Computed values

ZrFe4Au [F-43m] by PBEsol+DMFT → maximum dynamically screened moment of a d shell in the paramagnetic state 1.598 μ_B, highest instantaneous on-site magnetic moment of the d electrons 2.280 μ_B, quasiparticle mass renormalization 3.771
BaTiN2 [P4/nmm] by PBEsol+DMFT → maximum dynamically screened moment of a d shell in the paramagnetic state 0.000 μ_B, highest instantaneous on-site magnetic moment of the d electrons 1.383 μ_B
TaNbWMo [I4/mmm], -1.5% equibiaxial strain in (001) by PBEsol+DMFT → maximum dynamically screened moment of a d shell in the paramagnetic state 0.056 μ_B, highest instantaneous on-site magnetic moment of the d electrons 1.735 μ_B, quasiparticle mass renormalization 1.044
HfTiSe2Te2 [P3m1], at the lattice parameters of HfZrSe2Te2 by PBEsol+DMFT → maximum dynamically screened moment of a d shell in the paramagnetic state 0.112 μ_B, highest instantaneous on-site magnetic moment of the d electrons 1.476 μ_B, quasiparticle mass renormalization 1.139